r²SCAN+rVV10 run on orthorhombic Ba2MoO5 [Pnma] finished: bulk elastic modulus = 94 GPa
r²SCAN+D4 run on orthorhombic AsO4P [Pnma] finished: density ρ = 3.75 g/cm³, ΔE vs. competing phases = -86 meV per atom
r2SCAN run on monoclinic Al19Ir6 [C2/m] finished: magnetic moment = 0.0 Bohr magnetons per atom
HSE06 run on chalcopyrite cadmium silicon diarsenide finished: theoretical bandgap = 1.4 eV; vs experimental value: band gap = 1.52 eV (chalcopyrite, 300 K, direct, undoped)